Calculated properties

Formula; System; Method; Remark; NQCC C_Q for Ga-71 [MHz]
a-InGaZnO4 (cooling rate 270 K/ps); "Ga atom (bonded to 4 O and 1 H; to 4 O without the defect; 1.80 Å from the defect) at an O vacancy holding one H (charge +1; as H on metal; the missing O was bonded to 1 In and 2 Zn; nearest metals Zn at 1.8 Å, In at 2.2 Å, Zn at 2.3 Å, In at 2.8 Å and Ga at 3.1 Å)"; LAK on r²SCAN geometries; "such values missed their lab check; a learned potential made the glass; includes a lasting rearrangement of the glass"; -21.6